DFT-r2SCAN gives S substituting for Al at the Σ11 (113)[1-10] symmetric tilt grain boundary in L12 Al3Sc (0.9 solute atoms per nm²) a d_min(S-Sc) of 2.47 Å, a d_min(S-Al) of 2.64 Å, a q_Bader(S solute) of -1.53 e and an extra boundary-normal displacement of the grains compared with the clean boundary (positive = expansion) of 0.02 Å.